Calculated properties

A two-dimensional structure of rhombohedral CaAsTe₃ (R3̄) (1-layer-thick film) was studied in r2SCAN+D4, where its calculated band gap Eg equals 1.26 eV.
Within DFT-PBE, a (100)-oriented surface of orthorhombic PdSeS (Pca2₁) (film 8.8 angstroms in thickness) is found to have a surface energy σ of 0.40 J m-2.
Within MACE-MPA-0 (machine-learned potential), monoclinic ordered Ta₀.₅Nb₀.₅W (P2/m) is found to have a compression modulus of 288 GPa.
Within DFT-PBE, L10 PtPd is found to have an a of 2.793 Å and a cell length c of 3.944 Å.